First-principles data

TS of H<sub>3</sub>O⁺-assisted aqueous acid hydrolysis of the W–O bond in the WO<sub>2</sub>(OH)–OWO<sub>2</sub>OH cluster model of WO<sub>3</sub>, no further explicit waters, etchant at 1 mol/L, hydrolysis; at this point: W-O breaks by ωB97M-V/SMD//B3LYP-D4 -> W(central)–O(leaving) Wiberg index 0.04, partial charge on the central W from IAO population analysis 2.24 e, IAO charge on the leaving O -0.70 e
TS3 structure on the aqueous-phase pathway for W–O scission of WO<sub>2</sub>(OH)-OWO<sub>2</sub>OH (a molecular model of WO<sub>3</sub>) by the H<sub>2</sub>PO<sub>4</sub>⁻ anion, 3 further explicit waters, etchant at 1 mol/L, a path on which the metal first binds the new group; at this point: W-O breaks by ωB97M-V/SMD//B3LYP-D4 -> W(central)–O(leaving) Wiberg index 0.07, partial charge on the central W from IAO population analysis 2.06 e, IAO charge on the leaving O -0.76 e